Calculated properties

Calculations on Ti2TaC (space group Cmmm) with HSE06 yield a computed band gap of 0.0 eV.

Calculations on WVO2 (space group R-3m) with SOGGA yield a computed band gap of 0.0 eV.